DFT results

rev-vdW-DF2 gives the reaction (Cp)* → CHCHCHCHCH* on Ir(100) a C···C distance in the TS, breaking bond of 1.98 Å, an abs(ν$_{imag}$) at the TS, rigid slab of 437 1/cm, a q$_{Bader}$(ads) at the TS of -0.31 e and a ZPE(TS) − ZPE(reactant state) of -0.06 eV.
rev-vdW-DF2 predicts that the reaction CHCHCH* → C2H2* + CH* on Ni/Si-terminated NiSi(010) (axes b < a < c) (remark: the barrier may be too low, as DFT didn't follow the whole path) has a C···C distance in the TS, breaking bond of 2.10 Å, an abs(ν$_{imag}$) at the TS, rigid slab of 255 1/cm, a q$_{Bader}$(ads) at the TS of -2.23 e and a ZPE(TS) − ZPE(reactant state) of -0.07 eV.
rev-vdW-DF2 predicts that the reaction C2H6* → 2 CH3* on Al/Cu-terminated η2-CuAl(001) (axes b < c < a) has a C···C distance in the TS, breaking bond of 2.33 Å, an abs(ν$_{imag}$) at the TS, rigid slab of 596 1/cm, a q$_{Bader}$(ads) at the TS of -0.42 e and a ZPE(TS) − ZPE(reactant state) of -0.17 eV.
rev-vdW-DF2 gives the reaction cyclo[C(CO)CHCHCHCH]* → cyclo[CCHCHCHCH]* + CO* on Rh(100) a C···C distance in the TS, breaking bond of 2.02 Å, an abs(ν$_{imag}$) at the TS, rigid slab of 384 1/cm, a q$_{Bader}$(ads) at the TS of -0.32 e and a ZPE(TS) − ZPE(reactant state) of -0.07 eV.
rev-vdW-DF2 predicts that CHCCHCHC* dissociation to CCHCHC* + CH* on Ni$_{2}$Al$_{3}$(10-11)-Al has a C···C distance in the TS, breaking bond of 2.08 Å, an abs(ν$_{imag}$) at the TS, rigid slab of 304 1/cm, a q$_{Bader}$(ads) at the TS of -5.24 e and a ZPE(TS) − ZPE(reactant state) of -0.06 eV.